Computed values

Ti2Ta2Zn in Fmmm, No. 69 by r2SCAN meta-GGA -> Ti–Zn nearest-neighbor distance 2.76 angstrom, smallest tantalum–tantalum separation d_min 2.78 angstrom
SrPb2OsO6 in P21/c, No. 14 by r2SCAN meta-GGA -> Os–O nearest-neighbor distance 1.90 angstrom, Pb–O nearest-neighbor distance 2.43 angstrom, Sr–O nearest-neighbor distance 2.46 angstrom
Al2O3 in C2/m by r2SCAN meta-GGA -> Al–O nearest-neighbor distance 1.74 angstrom
ScZr3Ti2 in P-62m, No. 189 by r2SCAN meta-GGA -> Zr–Ti nearest-neighbor distance 3.07 angstrom, Sc–Zr nearest-neighbor distance 3.15 angstrom
NdAu3Al7 in R-3c, No. 167 by r2SCAN meta-GGA -> Au–Al nearest-neighbor distance 2.58 angstrom, Nd–Au nearest-neighbor distance 3.26 angstrom
Sc4Pd2CuGa in R-3m, No. 166 by r2SCAN meta-GGA -> Sc–Cu nearest-neighbor distance 2.79 angstrom, Sc–Pd nearest-neighbor distance 2.81 angstrom, Sc–Ga nearest-neighbor distance 2.88 angstrom
PdPt2 in I4/mmm, No. 139 by r2SCAN meta-GGA -> smallest palladium–palladium separation d_min 2.77 angstrom, smallest platinum–platinum separation d_min 2.77 angstrom
Ba3Sc2PuO9 in P-3m1 by r2SCAN meta-GGA -> Sc–O nearest-neighbor distance 2.03 angstrom, Pu–O nearest-neighbor distance 2.06 angstrom, Ba–O nearest-neighbor distance 2.88 angstrom
KNa3Ag2P2 in Pm, No. 6 by r2SCAN meta-GGA -> Ag–P nearest-neighbor distance 2.44 angstrom, Na–P nearest-neighbor distance 2.95 angstrom, smallest sodium–sodium separation d_min 3.11 angstrom, K–P nearest-neighbor distance 3.14 angstrom
Ti4AgAu in P4/mmm by r2SCAN meta-GGA -> smallest titanium–titanium separation d_min 2.80 angstrom, Ti–Au nearest-neighbor distance 2.85 angstrom, Ti–Ag nearest-neighbor distance 2.90 angstrom
Sc2Ga3Al in P63/mmc by r2SCAN meta-GGA -> smallest gallium–gallium separation d_min 2.55 angstrom, Ga–Al nearest-neighbor distance 2.67 angstrom, Sc–Ga nearest-neighbor distance 3.08 angstrom
Ti2Cr3Si4 in P21/c, No. 14 by r2SCAN meta-GGA -> Cr–Si nearest-neighbor distance 2.35 angstrom, Ti–Si nearest-neighbor distance 2.57 angstrom
Ca4MgS5 in Immm, No. 71 by r2SCAN meta-GGA -> Mg–S nearest-neighbor distance 2.68 angstrom, Ca–S nearest-neighbor distance 2.77 angstrom
Y2Ni2Zn in C2/c, No. 15 by r2SCAN meta-GGA -> smallest nickel–nickel separation d_min 2.38 angstrom, Ni–Zn nearest-neighbor distance 2.55 angstrom, Y–Ni nearest-neighbor distance 2.82 angstrom
Pt3Ga7 in Im-3m, No. 229 by r2SCAN meta-GGA -> Pt–Ga nearest-neighbor distance 2.57 angstrom
K3Sr2MoO6 in C2/m, No. 12 by r2SCAN+U -> Mo–O nearest-neighbor distance 1.94 angstrom, Sr–O nearest-neighbor distance 2.47 angstrom, K–O nearest-neighbor distance 2.66 angstrom